Formula & Symmetry & Theory & Theoretical band gap E_g [eV] \\
\hline
SrZn2F6 & P-31m & DD-RSH-CAM & 11.70 \\
In2Al5As4P3 & No. 160 & DFT (PBEsol) & 0.87 \\